Calculated properties

formula & system & functional & remark & ground-state q$_{Bader}$(P) [e] \\
\hline
clean α-Al$_{2}$O$_{3}$(0001) & P atom (bonded to 3 Cl, and to Al of the surface) of intact adsorbed PCl3, coverage 0.73 per nm² & r²SCAN on r²SCAN+rVV10 geometries & at best metastable, as a reacted form is lower & 1.62 \\